Calculated properties

Calculations on the recoil ejection of HfBr from the surface of a-HfO2 with each replaced O exchanged for 2 Br, 0.8 per nm², starting from the bare surface (kick along the outward normal to the group HfBr as a whole with ligands that it shared with its neighbours, which has 5 Hf-O and 1 Br-Hf bonds to the surface and whose Hf lies 1.65 Å below the highest atom, 1.19 nm² cell at 0 K, one trajectory after a recoil of 20.77 eV, the departing fragment being the kicked atoms with any ligands that hung on them, less any that have broken away) with r²SCAN molecular dynamics (remark: a learned potential made the glass) yield a height gained by the departing fragment at t = 14.45 fs of 0.56 angstrom, a height gained by the departing fragment at t = 28.78 fs of 1.07 angstrom, a height gained by the departing fragment at t = 43.64 fs of 1.57 angstrom, a height gained by the departing fragment at t = 58.91 fs of 2.04 angstrom, a height gained by the departing fragment at t = 76.95 fs of 2.56 angstrom and a height gained by the departing fragment at t = 95.16 fs of 3.02 angstrom.